According to hybrid DFT (HSE06), a (11-20)-cut slab of Ac1 Na1 Te2 (around 9 Å thick, {110} surface in the parent cubic setting) has a calculated E$_{gap}$ of 2.4 eV. At the HSEsol level, the (10-11) surface plane of Al1 Co2 Cu2 (R-3m) (slab thickness = 8.8 Å) shows a calculated E$_{gap}$ of 0.0 eV. At the rev-vdW-DF2 level, Ge1 S1 Y1 (I4/mmm) shows a calculated E$_{gap}$ of 0.0 eV. At the HSEsol level, Ni3Ag6InSb (Cm) shows a calculated E$_{gap}$ of 0.0 eV. At the hybrid DFT (HSE06) level, the (100) surface of LaNiGeN (P4/nmm) (3.8 Å film) shows a calculated E$_{gap}$ of 0.0 eV. At the DD-RSH-CAM level, CaMgMo2O8 (P2) shows a calculated E$_{gap}$ of 5.2 eV. According to HSE12s, Al2 La8 S1 Sb2 Se3 (C2/m) has a calculated E$_{gap}$ of 0.0 eV. At the HSE03 level, the (100) surface plane of Sb1 Sr2 (I4/mmm) (slab thickness = 4.9 Å) shows a calculated E$_{gap}$ of 0.2 eV. At the optPBE-vdW level, Ba1 Br1 Cl1 H1 (Pm) shows a calculated E$_{gap}$ of 5.0 eV. According to DFT (r2SCAN), La2 O5 Sn1 (Pbam) has a calculated E$_{gap}$ of 2.8 eV. According to r2SCAN+rVV10, Mg2CdN2 (I4/mmm) has a calculated E$_{gap}$ of 0.0 eV. At the DFT (r2SCAN) level, Hf8Sb3As (Amm2) shows a calculated E$_{gap}$ of 0.0 eV. According to hybrid DFT (HSE06), a (11-20)-cut slab of Ba6 Pd2 Zn1 (thickness ≈ 8 Å, indices referred to the ordered cell) has a calculated E$_{gap}$ of 0.0 eV. According to hybrid DFT (HSE06), the (001) surface plane of Pt2 Rh2 Ti3 (C2/m) (slab thickness = 6.3 Å) has a calculated E$_{gap}$ of 0.0 eV. At the hybrid DFT (HSE06) level, the (100) surface plane of Hf2 Si1 (I4/mcm) (slab thickness = 6.5 Å) shows a calculated E$_{gap}$ of 0.0 eV. According to hybrid DFT (HSE06), Nb1 O4 V1 (Pmc2$_{1}$) has a calculated E$_{gap}$ of 2.2 eV.